Simulation summary

rev-vdW-DF2 gives adsorbed NH3 on Ir(100) a ΔZPVE on adsorption of 0.12 eV, a net Bader charge of the adsorbate of 0.23 e, a Δφ on adsorption at 1.19 nm² per adsorbate of -0.91 eV and a highest harmonic vibrational frequency of the adsorbate of 3434 1/cm.

rev-vdW-DF2 predicts that adsorbed HI on Pt(111) (remark: some starts fell apart, so it may be short-lived) has a ΔZPVE on adsorption of 0.03 eV, a net Bader charge of the adsorbate of 0.31 e, a Δφ on adsorption at 1.29 nm² per adsorbate of -0.71 eV and a highest harmonic vibrational frequency of the adsorbate of 2084 1/cm.

rev-vdW-DF2 gives NO/HfN(100) with mixed Hf/N termination a ΔZPVE on adsorption of 0.05 eV, a net Bader charge of the adsorbate of -1.34 e, a Δφ on adsorption at 1.03 nm² per adsorbate of 0.69 eV and a highest harmonic vibrational frequency of the adsorbate of 1022 1/cm.

rev-vdW-DF2 gives CH2CHCHCH2/Ni2Al3(10-11) (Al-terminated) a ΔZPVE on adsorption of 0.03 eV, a net Bader charge of the adsorbate of -1.46 e, a Δφ on adsorption at 1.21 nm² per adsorbate of -0.09 eV and a highest harmonic vibrational frequency of the adsorbate of 3034 1/cm.

rev-vdW-DF2 predicts that SiI2 adsorbed on Mo/Si-terminated tetragonal MoSi2(110) (remark: some starts fell apart, so it may be short-lived) has a ΔZPVE on adsorption of 0.02 eV, a net Bader charge of the adsorbate of -0.36 e, a Δφ on adsorption at 1.25 nm² per adsorbate of 0.19 eV and a highest harmonic vibrational frequency of the adsorbate of 297 1/cm.

rev-vdW-DF2 gives CH3NC(CH3)NCH2/NiAl(100) (Al-terminated) a ΔZPVE on adsorption of 0.08 eV, a net Bader charge of the adsorbate of -1.66 e, a Δφ on adsorption at 1.0 nm² per adsorbate of -0.84 eV and a highest harmonic vibrational frequency of the adsorbate of 3061 1/cm.

rev-vdW-DF2 predicts that CH3CCH on Al/Cu-terminated θ-CuAl2(101) has a ΔZPVE on adsorption of 0.06 eV, a net Bader charge of the adsorbate of -1.40 e, a Δφ on adsorption at 1.41 nm² per adsorbate of -0.18 eV and a highest harmonic vibrational frequency of the adsorbate of 2982 1/cm.

rev-vdW-DF2 gives CuI adsorbed on Al/Cu-terminated η2-CuAl(001) (axes b < c < a) a ΔZPVE on adsorption of 0.02 eV, a net Bader charge of the adsorbate of -0.93 e, a Δφ on adsorption at 1.23 nm² per adsorbate of 0.31 eV and a highest harmonic vibrational frequency of the adsorbate of 223 1/cm.